First-principles data

We ran binary-encounter-Bethe (BEB) theory on G0W0 levels//ωB97X-D3(BJ) on gaseous Si(SiCl3)Cl2 (name: dichloro(trichlorosilyl)silicon) (remark: not checked against measurements) and found that its electron-impact ionization rate coefficient (Maxwellian electrons, kT = 2 eV) is 4.6e-16 m³/s, its electron-impact ionization rate coefficient (Maxwellian electrons, kT = 3 eV) is 4.2e-15 m³/s, its electron-impact ionization rate coefficient (Maxwellian electrons, kT = 5 eV) is 3e-14 m³/s and its electron-impact ionization rate coefficient (Maxwellian electrons, kT = 10 eV) is 1.6e-13 m³/s.